First-principles data

Task: estimate the LDA on r2SCAN+rVV10 geometries result for (001)-oriented polar orthorhombic Hf0.5Zr0.5O2 (space group Pca2_1) between short-circuited (110)-oriented copper electrodes (film thickness 8 cation planes, chemically ordered alloy, face-centered cubic copper strained in-plane to match the film, atomically sharp interfaces, single-domain state, P measured from cubic fluorite) (remark: the same calculation in r2SCAN+rVV10 missed its lab check; includes any change in the interface's bonding).
Answer: ferroelectric modulation of the electron barrier height (polarisation away from minus towards the electrode) -0.08 eV

Q: What does r2SCAN+rVV10 give for (001)-oriented polar orthorhombic ZrO2 (space group Pca2_1) between short-circuited (110)-oriented tantalum electrodes (8 cation layers thick, bcc Ta strained to match the film, single domain with abrupt interfaces, polarization relative to cubic fluorite) (remark: this method missed its lab check; includes any change in the interface's bonding)?
A: The ferroelectric modulation of the electron barrier height (polarisation away from minus towards the electrode) is -0.21 eV, the change in electron barrier height on polarisation reversal (away from the electrode minus towards it, rescaled to a thick film) is -0.20 eV and the effective screening length is -0.016 Å.

Q: What does RPBE on r2SCAN+rVV10 geometries give for a shorted capacitor of tetragonal (P4mm) BaTiO3 (001) between RuO2-ended SrRuO3(001) electrodes (17 cation planes thick, ending in BaO, at -2% biaxial strain, cubic perovskite SrRuO3 strained to fit the film, abrupt single-domain model) (remark: the same calculation in r2SCAN+rVV10 missed its lab check; sensitive to spin; carriers spilled into the film in r2SCAN+rVV10, so barriers and fields reflect a pinned band edge, not the interface; includes any change in the interface's bonding)?
A: The ferroelectric modulation of the electron barrier height (polarisation away from minus towards the electrode) is 1.21 eV.

Q: What does LDA on r2SCAN+rVV10 geometries give for a shorted capacitor of wurtzite Al0.67Sc0.33N (0001) between C-ended TiC(111) electrodes (8 cation planes thick, ordered alloy with zigzag chains of the rarer cation, rock-salt TiC strained to fit the film, single domain) (remark: the same calculation in r2SCAN+rVV10 missed its lab check; the electrode is strained by up to 7.1%; an electrode reconstructed; an interface reacted; a band edge is near the Fermi level in r2SCAN+rVV10, so carriers may spill into the film; includes any change in the interface's bonding)?
A: The ferroelectric modulation of the electron barrier height (polarisation away from minus towards the electrode) is 1.36 eV.

Task: estimate the LDA on r2SCAN+rVV10 geometries result for a short-circuited Pt(001)/PbTiO3(001)/Pt(001) capacitor with a tetragonal P4mm film (17 cation planes thick, ending in TiO2, fcc Pt strained to fit the film, abrupt single-domain model, with Sn in place of all the outermost cations at its top interface, at the bottom electrode) (remark: the same calculation in r2SCAN+rVV10 missed its lab check; carriers spilled into the film in r2SCAN+rVV10, so barriers and fields reflect a pinned band edge, not the interface; includes any change in the interface's bonding).
Answer: ferroelectric modulation of the electron barrier height (polarisation away from minus towards the electrode) 0.65 eV

Task: estimate the PBEsol with a finer k-mesh on r2SCAN+rVV10 geometries result for a shorted capacitor of polar (Pca21) Hf0.5Zr0.5O2 (001) between W(110) electrodes (8 cation planes thick, ordered alloy, bcc W strained to fit the film, abrupt single-domain model, polarization counted from cubic fluorite, with Al in place of all the outermost cations and 1/2 O removed for each outermost cation at its top interface, at the bottom electrode) (remark: the same calculation in r2SCAN+rVV10 missed its lab check; includes any change in the interface's bonding).
Answer: ferroelectric modulation of the electron barrier height (polarisation away from minus towards the electrode) -0.33 eV

Q: What does LDA on r2SCAN+rVV10 geometries give for a shorted capacitor of tetragonal (P4mm) BaTiO3 (001) between Pt(001) electrodes (9 cation planes thick, ending in BaO, fcc Pt strained to fit the film, abrupt single-domain model) (remark: the same calculation in r2SCAN+rVV10 missed its lab check; the film is so thin that its interfaces distort its middle; includes any change in the interface's bonding)?
A: The ferroelectric modulation of the electron barrier height (polarisation away from minus towards the electrode) is -0.18 eV.

Task: estimate the r2SCAN+rVV10 result for a wurtzite Al0.67Sc0.33N(0001) thin-film capacitor with its top and bottom Al(111) electrodes shorted together (16 cation monolayers, chemically ordered with zigzag rows of the minor cation, single-domain state, abrupt contacts to fcc Al strained onto the film) (remark: this method missed its lab check; an electrode reconstructed; includes any change in the interface's bonding).
Answer: ferroelectric modulation of the electron barrier height (polarisation away from minus towards the electrode) -0.21 eV, change in electron barrier height on polarisation reversal (away from the electrode minus towards it, rescaled to a thick film) -0.20 eV and effective screening length -0.008 Å

Q: What does PBEsol with a finer k-mesh on r2SCAN+rVV10 geometries give for a Pca2_1 Hf0.5Zr0.5O2(111) ferroelectric capacitor with Ir(111) electrodes under short-circuit boundary conditions (film thickness 6 cation planes, chemically ordered alloy, face-centered cubic iridium strained in-plane to match the film, atomically sharp interfaces, single-domain state, P measured from cubic fluorite) (remark: the same calculation in r2SCAN+rVV10 missed its lab check; includes any change in the interface's bonding)?
A: The ferroelectric modulation of the electron barrier height (polarisation away from minus towards the electrode) is -0.13 eV.

Q: What does PBEsol on r2SCAN+rVV10 geometries give for a wurtzite-phase GaN (0001) layer between two grounded Mo-terminated MoN (0001) contacts (8 cation planes thick, NiAs-type MoN strained to fit the film, single domain) (remark: the same calculation in r2SCAN+rVV10 missed its lab check; an interface reacted; carriers spilled into the film in r2SCAN+rVV10, so barriers and fields reflect a pinned band edge, not the interface; includes any change in the interface's bonding)?
A: The ferroelectric modulation of the electron barrier height (polarisation away from minus towards the electrode) is -0.52 eV.

Task: estimate the PBEsol on r2SCAN+rVV10 geometries result for a PbZr0.5Ti0.5O3(001) slab in the tetragonal P4mm phase between two O-terminated RuO2(101) contacts held at equal potential (11 cation planes thick, ending in PbO, ordered alloy, rutile RuO2 strained to fit the film, single domain) (remark: the same calculation in r2SCAN+rVV10 missed its lab check; the electrode is strained by up to 5.5%; an interface reacted; includes any change in the interface's bonding).
Answer: ferroelectric modulation of the electron barrier height (polarisation away from minus towards the electrode) 0.74 eV

Task: estimate the PBEsol on r2SCAN+rVV10 geometries result for (111)-oriented polar orthorhombic Hf0.5Zr0.5O2 (space group Pca2_1) between short-circuited nitrogen-terminated WN(0001) electrodes (6 cation planes in the ordered alloy film, lattice mismatch taken up by straining the NiAs-type WN, sharp-interface monodomain model, polarization relative to the cubic fluorite parent) (remark: the same calculation in r2SCAN+rVV10 missed its lab check; an electrode reconstructed; includes any change in the interface's bonding).
Answer: ferroelectric modulation of the electron barrier height (polarisation away from minus towards the electrode) -0.55 eV

Q: What does RPBE on r2SCAN+rVV10 geometries give for (111)-oriented polar orthorhombic Hf0.5Zr0.5O2 (space group Pca2_1) between short-circuited (0001)-oriented ruthenium electrodes (6 cation planes thick, ordered alloy, hcp Ru strained to fit the film, abrupt single-domain model, polarization counted from cubic fluorite, with 1/4 O removed for each outermost cation at its top interface, at the bottom electrode) (remark: the same calculation in r2SCAN+rVV10 missed its lab check; includes any change in the interface's bonding)?
A: The ferroelectric modulation of the electron barrier height (polarisation away from minus towards the electrode) is -0.21 eV.

Task: estimate the TASK on r2SCAN+rVV10 geometries result for (0001)-oriented wurtzite Al0.67Sc0.33N between short-circuited niobium-terminated NbN(111) electrodes (8 cation layers thick, ordered alloy with minority cations in zigzag chains, rock-salt NbN strained to match the film, abrupt interfaces, single domain) (remark: the same calculation in r2SCAN+rVV10 missed its lab check; the electrode is strained by up to 5.0%; includes any change in the interface's bonding).
Answer: ferroelectric modulation of the electron barrier height (polarisation away from minus towards the electrode) 0.65 eV

Task: estimate the PBEsol with a finer k-mesh on r2SCAN+rVV10 geometries result for a shorted PbTiO3 FeCAP (P4mm phase, (001) orientation) with RuO2-terminated SrRuO3(001) on both sides (17 cation planes thick, ending in PbO, cubic perovskite SrRuO3 strained to fit the film, abrupt single-domain model, with Ba in place of all the outermost cations at its top interface, at the top electrode) (remark: the same calculation in r2SCAN+rVV10 missed its lab check; carriers spilled into the film in r2SCAN+rVV10, so barriers and fields reflect a pinned band edge, not the interface; sensitive to spin; a band edge is near the Fermi level in r2SCAN+rVV10, so carriers may spill into the film; includes any change in the interface's bonding).
Answer: ferroelectric modulation of the electron barrier height (polarisation away from minus towards the electrode) 1.45 eV

Task: estimate the spin-polarized r2SCAN+rVV10 on geometries relaxed without spin result for a short-circuited Rh(001)/PbTiO3(001)/Rh(001) capacitor with a tetragonal P4mm film (17 cation planes thick, ending in TiO2, fcc Rh strained to fit the film, abrupt single-domain model) (remark: the same calculation in r2SCAN+rVV10 missed its lab check; carriers spilled into the film in r2SCAN+rVV10, so barriers and fields reflect a pinned band edge, not the interface; includes any change in the interface's bonding).
Answer: ferroelectric modulation of the electron barrier height (polarisation away from minus towards the electrode) 1.03 eV

Task: estimate the LDA on r2SCAN+rVV10 geometries result for a shorted capacitor of tetragonal (P4mm) PbTiO3 (001) between Al(001) electrodes (17 cation planes thick, ending in PbO, fcc Al strained to fit the film, abrupt single-domain model) (remark: the same calculation in r2SCAN+rVV10 missed its lab check; sensitive to the k-mesh; a band edge is near the Fermi level in r2SCAN+rVV10, so carriers may spill into the film; includes any change in the interface's bonding).
Answer: ferroelectric modulation of the electron barrier height (polarisation away from minus towards the electrode) 0.33 eV

Q: What does RPBE on r2SCAN+rVV10 geometries give for a shorted capacitor of wurtzite Al0.67Sc0.33N (0001) between Pt(111) electrodes (8 cation planes thick, ordered alloy with zigzag chains of the rarer cation, fcc Pt strained to fit the film, single domain, with 1 N added for each outermost cation at its top interface, at the top electrode) (remark: the same calculation in r2SCAN+rVV10 missed its lab check; an interface reacted; includes any change in the interface's bonding)?
A: The ferroelectric modulation of the electron barrier height (polarisation away from minus towards the electrode) is 0.49 eV.

Task: estimate the RPBE on r2SCAN+rVV10 geometries result for a zero-bias (short-circuit) wurtzite AlN(0001) capacitor with two VO2-terminated SrVO3(001) contacts (cubic-phase perovskite SrVO3 strained onto a film of 8 cation planes, atomically abrupt contacts, single-domain state) (remark: the same calculation in r2SCAN+rVV10 missed its lab check; an electrode reconstructed; sensitive to spin; includes any change in the interface's bonding).
Answer: ferroelectric modulation of the electron barrier height (polarisation away from minus towards the electrode) 1.56 eV

Task: estimate the LDA on r2SCAN+rVV10 geometries result for (001)-oriented polar orthorhombic Hf0.5Zr0.5O2 (space group Pca2_1) between short-circuited (0001)-oriented rhenium electrodes (thickness: 8 cation planes, alloy: ordered, electrodes: hcp Re strained to the film, model: abrupt single-domain, P reference: cubic fluorite) (remark: the same calculation in r2SCAN+rVV10 missed its lab check; the electrode is strained by up to 5.5%; includes any change in the interface's bonding).
Answer: ferroelectric modulation of the electron barrier height (polarisation away from minus towards the electrode) -0.51 eV

Task: estimate the RPBE on r2SCAN+rVV10 geometries result for a shorted KNbO3 FeCAP (P4mm phase, (001) orientation) with LaO-terminated LaNiO3(001) on both sides (film: 17 cation layers, termination: NbO2, electrodes: LaNiO3 (cubic perovskite) strained to the film, model: abrupt single-domain) (remark: the same calculation in r2SCAN+rVV10 missed its lab check; sensitive to the k-mesh; carriers spilled into the film in r2SCAN+rVV10, so barriers and fields reflect a pinned band edge, not the interface; rough, as the potential in the film isn't linear; includes any change in the interface's bonding).
Answer: ferroelectric modulation of the electron barrier height (polarisation away from minus towards the electrode) 0.04 eV

Task: estimate the LDA on r2SCAN+rVV10 geometries result for (0001)-oriented wurtzite Al0.67Sc0.33N between short-circuited titanium-terminated TiN(111) electrodes (16 cation layers thick, ordered alloy with minority cations in zigzag chains, rock-salt TiN strained to match the film, abrupt interfaces, single domain) (remark: the same calculation in r2SCAN+rVV10 missed its lab check; the electrode is strained by up to 5.6%; includes any change in the interface's bonding).
Answer: ferroelectric modulation of the electron barrier height (polarisation away from minus towards the electrode) -0.95 eV

Task: estimate the LDA on r2SCAN+rVV10 geometries result for (001)-oriented polar orthorhombic Hf0.5Zr0.5O2 (space group Pca2_1) between short-circuited (110)-oriented molybdenum electrodes (8 cation planes thick, ordered alloy, bcc Mo strained to fit the film, abrupt single-domain model, polarization counted from cubic fluorite, with 1/6 O removed for each outermost cation at its top interface, at the top electrode) (remark: the same calculation in r2SCAN+rVV10 missed its lab check; includes any change in the interface's bonding).
Answer: ferroelectric modulation of the electron barrier height (polarisation away from minus towards the electrode) 0.17 eV

Task: estimate the r2SCAN+rVV10 result for a short-circuited Ir(001)/PbTiO3(001)/Ir(001) capacitor with a tetragonal P4mm film (17 cation planes thick, ending in PbO, fcc Ir strained to fit the film, abrupt single-domain model) (remark: this method missed its lab check; includes any change in the interface's bonding).
Answer: ferroelectric modulation of the electron barrier height (polarisation away from minus towards the electrode) -0.21 eV, change in electron barrier height on polarisation reversal (away from the electrode minus towards it, rescaled to a thick film) -0.20 eV and effective screening length -0.010 Å

Task: estimate the PBEsol on r2SCAN+rVV10 geometries result for a RuAl(001)/BaTiO3(001)/RuAl(001) capacitor (P4mm film, Ru-terminated electrodes) under short-circuit boundary conditions (abrupt interfaces, CsCl-type RuAl strained to match a single-domain, TiO2-terminated film of 17 cation planes) (remark: the same calculation in r2SCAN+rVV10 missed its lab check; the electrode is strained by up to 5.9%; carriers spilled into the film in r2SCAN+rVV10, so barriers and fields reflect a pinned band edge, not the interface; includes any change in the interface's bonding).
Answer: ferroelectric modulation of the electron barrier height (polarisation away from minus towards the electrode) 0.61 eV

Task: estimate the PBEsol on r2SCAN+rVV10 geometries result for a shorted BaTiO3 FeCAP (P4mm phase, (001) orientation) with SrO-terminated SrVO3(001) on both sides (film: 17 cation layers, termination: TiO2, electrodes: SrVO3 (cubic perovskite) strained to the film, model: abrupt single-domain) (remark: the same calculation in r2SCAN+rVV10 missed its lab check; sensitive to spin; carriers spilled into the film in r2SCAN+rVV10, so barriers and fields reflect a pinned band edge, not the interface; includes any change in the interface's bonding).
Answer: ferroelectric modulation of the electron barrier height (polarisation away from minus towards the electrode) 0.54 eV

Q: What does PBEsol with a finer k-mesh on r2SCAN+rVV10 geometries give for a shorted capacitor of polar (Pca21) HfO2 (001) between Nb-ended NbN(111) electrodes (8 cation planes thick, rock-salt NbN strained to fit the film, abrupt single-domain model, polarization counted from cubic fluorite) (remark: the same calculation in r2SCAN+rVV10 missed its lab check; includes any change in the interface's bonding)?
A: The ferroelectric modulation of the electron barrier height (polarisation away from minus towards the electrode) is -0.61 eV.

Q: What does RPBE on r2SCAN+rVV10 geometries give for a wurtzite AlN(0001) thin-film capacitor with its top and bottom Al(001) electrodes shorted together (thickness = 8 cation planes, misfit strain applied to the fcc Al electrodes, abrupt interfaces and a single domain assumed) (remark: the same calculation in r2SCAN+rVV10 missed its lab check; an electrode reconstructed; includes any change in the interface's bonding)?
A: The ferroelectric modulation of the electron barrier height (polarisation away from minus towards the electrode) is -0.03 eV.

Q: What does LDA on r2SCAN+rVV10 geometries give for a Pca2_1 Hf0.5Zr0.5O2(111) ferroelectric capacitor with Ag(111) electrodes under short-circuit boundary conditions (film thickness 6 cation planes, chemically ordered alloy, face-centered cubic silver strained in-plane to match the film, atomically sharp interfaces, single-domain state, P measured from cubic fluorite) (remark: the same calculation in r2SCAN+rVV10 missed its lab check; the electrode is strained by up to 6.6%; an electrode reconstructed; includes any change in the interface's bonding)?
A: The ferroelectric modulation of the electron barrier height (polarisation away from minus towards the electrode) is 0.65 eV.

Task: estimate the RPBE on r2SCAN+rVV10 geometries result for a shorted capacitor of tetragonal (P4mm) KNbO3 (001) between Rh(001) electrodes (17 cation planes thick, ending in NbO2, fcc Rh strained to fit the film, abrupt single-domain model) (remark: the same calculation in r2SCAN+rVV10 missed its lab check; sensitive to the k-mesh; carriers spilled into the film in r2SCAN+rVV10, so barriers and fields reflect a pinned band edge, not the interface; includes any change in the interface's bonding).
Answer: ferroelectric modulation of the electron barrier height (polarisation away from minus towards the electrode) 0.58 eV

Q: What does r2SCAN+rVV10 give for a wurtzite ZnO(0001) thin-film capacitor with its top and bottom Rh(111) electrodes shorted together (thickness = 8 cation planes, misfit strain applied to the fcc Rh electrodes, abrupt interfaces and a single domain assumed) (remark: this method missed its lab check; carriers spilled into the film in r2SCAN+rVV10, so barriers and fields reflect a pinned band edge, not the interface; includes any change in the interface's bonding)?
A: The ferroelectric modulation of the electron barrier height (polarisation away from minus towards the electrode) is -0.70 eV, the change in electron barrier height on polarisation reversal (away from the electrode minus towards it, rescaled to a thick film) is -0.67 eV and the effective screening length is -0.035 Å.

Task: estimate the RPBE on r2SCAN+rVV10 geometries result for a short-circuited capacitor of tetragonal P4mm BaTiO3(001) with TiC(001) electrodes (17 cation planes thick, ending in TiO2, rock-salt TiC strained to fit the film, abrupt single-domain model) (remark: the same calculation in r2SCAN+rVV10 missed its lab check; the electrode is strained by up to 8.2%; carriers spilled into the film in r2SCAN+rVV10, so barriers and fields reflect a pinned band edge, not the interface; includes any change in the interface's bonding).
Answer: ferroelectric modulation of the electron barrier height (polarisation away from minus towards the electrode) 0.74 eV